DFT results

Ta-V compound Ta2V3 (Fmmm), external pressure of 8 GPa / r²SCAN / lowest zone-center optical phonon frequency (negative if imaginary) 59.01 cm⁻¹
calcium rhodium nitride CaRhN (P4/mmm) / PBEsol+DMFT / highest long-lived on-site d-electron moment in the paramagnetic (PM) phase 0.085 μ_B / largest instantaneous d-shell magnetic moment 1.229 μ_B / quasiparticle mass enhancement 1.117
lanthanum scandium germanide LaScGe2 (Amm2) / PBEsol / Poisson's ratio ν_H in the Hill approximation 0.280 / polycrystalline longitudinal sound velocity 4.694 km s⁻¹ / polycrystalline transverse sound velocity 2.594 km s⁻¹ / Debye temperature from elastic constants 303.9 K
Cl3FHg2Tl4 (C222) / PET-MAD-S 1.6 (machine-learned potential) (remark: doubtful: the cell and its end members may not have kept one structure) / mixing enthalpy with respect to I4/mmm HgTl2F2 and I4/mmm HgTl2Cl2 26.32 meV per atom
potassium bismuth fluoride K2BiF6 (P-3m1) / LDA (remark: doubtful: the average over energy may be far from the value at the Fermi level itself, and can even change the other way) / electronic density of states near the Fermi level (within about 0.4 eV) 0.274 states/eV per atom
ordered CaS0.5Te0.5 (P4/mmm) / r²SCAN / theoretical electronic band gap 2.20 eV
CsLuSeTe (R3m) / r²SCAN / heat of formation -1.75 eV/atom
Pt-Ag-In compound Pt2AgIn (P4/mmm) / optB86b-vdW (remark: without LO-TO splitting) / highest phonon wavenumber at q = 0 (without LO–TO splitting) 182 cm⁻¹
Cd-Mg-Cu compound CdMg2Cu2 (I4/mmm) / HSE06 (remark: without LO-TO splitting) / highest phonon wavenumber at q = 0 (without LO–TO splitting) 334 cm⁻¹
ordered Sc0.2In0.8N (I-4m2) / r²SCAN / volume 15.4 Å³ per atom
NbMoRuPt (Ama2) / SevenNet-0 (machine-learned potential) / volume 15.9 Å³ per atom
inverse perovskite InLa3O / LDA / electronic density of states near the Fermi level (within about 0.2 eV) 0.544 states/eV per atom